{"compound": "β-Si₃N₄(0001) with surface group densities of 6.0 nm⁻² for NH₂ and 6.0 nm⁻² for NH", "system": "etch step (*N)2(*NH)Si(CF3) + HF(g) + H2O(g) → (*N)2SiF(CF3) + *NH2 + H2O(g) (HF breaking the Si-N back bond (to *NH), with H2O as the proton's relay), cell area 1.50 nm²", "method": "HSE06-D3(BJ)//r2SCAN+rVV10", "remark": "the path runs on past a lower adduct", "calculated thin-slab band gap including surface states after the reaction step and removal of any gaseous product [eV]": 4.49, "vacuum-aligned highest occupied level of the product slab, free of gaseous products [eV]": -5.38, "bottom of the slab's unoccupied states relative to vacuum at the end of the step, with any evolved gas removed [eV]": -0.88}
{"compound": "Si₀.₅Ge₀.₅(100)(2×1) with two Cl per dimer (one on each atom)", "system": "etch step (*Ge)SiCl3 + *Ge-Cl → *Ge + *Ge + SiCl4(g) (SiCl4 leaving, with a neighbour's Cl; once the site has reacted with 2 Cl2), at the Si that starts bonded to Cl at 2.07, Cl at 2.07, Cl at 2.08, Cl at 2.68 and Ge at 2.55 Å, whose 2.55 Å bond breaks, 1.22 nm² cell", "method": "HSE06-D3(BJ)//r2SCAN+rVV10", "remark": "includes the strain of a crowded layer; its k-points omit Γ, so the gap may be too wide; one random arrangement of the alloy", "calculated thin-slab bandgap (before the etch step, surface states included) [eV]": 1.98, "E_HOMO (slab, before reaction, vs. vacuum) [eV]": -6.77, "lowest unoccupied level of the slab relative to the vacuum level before reaction [eV]": -4.79, "calculated energy gap Eg of the thin slab with its surface states at the transition state [eV]": 1.48}
{"compound": "siloxane-terminated α-quartz SiO₂(0001), bare", "system": "etch step (*O)2SiF2 + HCl(g) → (*O)SiClF2 + *OH (HCl breaking the Si-O back bond; once the site has reacted with 2 HF), cell area 1.44 nm²", "method": "HSE06-D3(BJ)//r2SCAN+rVV10", "remark": "one edge is a state of the slab's back", "calculated thin-slab bandgap (before the etch step, surface states included) [eV]": 7.52, "E_HOMO (slab, before reaction, vs. vacuum) [eV]": -9.76, "lowest unoccupied level of the slab relative to the vacuum level before reaction [eV]": -2.25, "calculated energy gap Eg of the thin slab with its surface states at the transition state [eV]": 6.50, "calculated energy gap Eg of the thin slab with its surface states after reaction, before product desorption [eV]": 7.32}
{"compound": "fluorinated rutile GeO2(110), with 5.6 terminal F and 5.6 bridging F per nm²", "system": "etch step *GeF + HF(g) → *GeF-F + H (on 1 O) (HF splitting its H-F bond), 1.07 nm² cell", "method": "HSE06-D3(BJ)//r2SCAN+rVV10", "remark": "sensitive to the slab's thickness", "calculated thin-slab bandgap (before the etch step, surface states included) [eV]": 4.05, "E_HOMO (slab, before reaction, vs. vacuum) [eV]": -10.79, "lowest unoccupied level of the slab relative to the vacuum level before reaction [eV]": -6.74}
{"compound": "H-terminated Ge(100)-(2×1) (one H per dimer atom)", "system": "etch step F2(g) → F (on a further Ge) + F (on the site's own Ge), with none of the surface's bonds parted, though Ge-Ge is stretched to 3.0 Å (the first reaction of F2 near the Ge-Ge back bond of (*Ge)2GeF2; once the site has reacted with 1 HF), cell area 1.28 nm²", "method": "HSE06-D3(BJ)//r2SCAN+rVV10", "remark": "its k-points omit Γ, so the gap may be too wide", "calculated thin-slab bandgap (before the etch step, surface states included) [eV]": 1.83, "E_HOMO (slab, before reaction, vs. vacuum) [eV]": -5.45, "lowest unoccupied level of the slab relative to the vacuum level before reaction [eV]": -3.62}